DFT results

1. orthorhombic Nb11W (No. 71): DFT (r2SCAN) calculated E_gap 0.00 eV
2. tetragonal Co2Pt2PdNi (No. 99), -0.75% biaxial strain in the (001) plane: EAM (force field) E_strained − E_unstrained 0.714 meV per atom, average in-plane stress (tensile positive) -1.199 GPa
3. cubic Cs2CrBr6 (No. 225), +3% uniaxial strain along [110]: DFT (PBEsol) DOS within ~0.2 eV of EF 1.166 states/eV per atom, degree of spin polarisation around EF 68.05 %, largest atomic spin magnetic moment 2.198 μ_B, E_strained − E_unstrained 0.916 meV per atom, uniaxial stress (+ tensile, − compressive) 0.307 GPa
4. Be2CdZn2Se5 (I-4m2): TASK electron effective mass 0.23 m0